The (114) surface of AgIn3As2S2 in P-4m2, No. 115 was studied in HSE06, as a correction to r2SCAN+rVV10, where its ionization energy I from DFT-HSE06 equals 5.56 eV and its depth of the HSE06 conduction band minimum below the vacuum level equals 4.77 eV.

α-YDS in P-1, No. 2 was studied in evGW0, where its calculated band gap Eg equals 7.94 eV.